HSE gives orthorhombic Bi2Ga4O9 (Pbam) a least vertical distance from the electrons' band to the next, near its edge, in HSE06, up to 5 eV of 0.47 eV.

the study of adsorption in HSE06 (starting from r2SCAN's structures) predicts that the (010) surface of monoclinic Y2O2(O2) (C2/m) (slab: large) has an adsorption energy of OH by HSE06 of 0.59 eV.